CoNiAs2 (Pnnm, no. 58) | a learned potential, Reuss's bound at 300 K, on a structure that the potential relaxed and DFT didn't | KR (300 K, MLIP): 150.9 GPa
LaTcPO (P4/nmm, no. 129) | PET-MAD, Reuss's bound at 300 K (on a structure that the potential relaxed and DFT didn't) | KR (300 K, MLIP): 94 GPa
CeMgRh2 (Fm-3m) | a learned potential, Reuss's bound at 300 K, on a structure that the potential relaxed and DFT didn't | KR (300 K, MLIP): 111.6 GPa
Pt3In7 (Im-3m, no. 229) | a learned potential, Reuss's bound at 300 K, on a structure that the potential relaxed and DFT didn't | KR (300 K, MLIP): 106.2 GPa
Zr3W2Al3B (P63/mcm, no. 193) | a learned potential, Reuss's bound at 300 K, on a structure that the potential relaxed and DFT didn't | KR (300 K, MLIP): 159.9 GPa
Au2Al (Pnma, no. 62) | a learned potential, Reuss's bound at 300 K, on a structure that the potential relaxed and DFT didn't | KR (300 K, MLIP): 136.4 GPa
GdNi2B6 (Immm, no. 71) | a learned potential, Reuss's bound at 300 K, on a structure that the potential relaxed and DFT didn't | KR (300 K, MLIP): 206.4 GPa
La4MgRh6Ge6 (Im-3m) | PET-MAD, Reuss's bound at 300 K, on a structure that the potential relaxed and DFT didn't | KR (300 K, MLIP): 94.9 GPa
Y4MgCo6Ge6 (Im-3m, no. 229) | PET-OMAD, Reuss's bound at 300 K, on a structure that the potential relaxed and DFT didn't | KR (300 K, MLIP): 113.2 GPa
Zr5Sn4 (P63/mcm) | a learned potential, Reuss's bound at 300 K, on a structure that the potential relaxed and DFT didn't | KR (300 K, MLIP): 110.9 GPa
TbScNi2 (Fm-3m, no. 225) | a learned potential, Reuss's bound at 300 K, on a structure that the potential relaxed and DFT didn't | KR (300 K, MLIP): 93.1 GPa
TiCuGa2 (P4/mmm, no. 123) | a learned potential, Reuss's bound at 300 K, on a structure that the potential relaxed and DFT didn't | KR (300 K, MLIP): 113.2 GPa
LaTbO3 (P3m1, no. 156) | a learned potential, Reuss's bound at 300 K, on a structure that the potential relaxed and DFT didn't | KR (300 K, MLIP): 122.4 GPa
Ga5Si11As4 (P-4m2) | a learned potential, Reuss's bound at 300 K, on a structure that the potential relaxed and DFT didn't | KR (300 K, MLIP): 84.8 GPa
eta-Hf3N2 (R-3m) | PET-OMAD, Reuss's bound at 300 K (on a structure that the potential relaxed and DFT didn't) | KR (300 K, MLIP): 194 GPa
SmZn2Ge2 (I4/mmm, no. 139) | a learned potential, Reuss's bound at 300 K, on a structure that the potential relaxed and DFT didn't | KR (300 K, MLIP): 63.2 GPa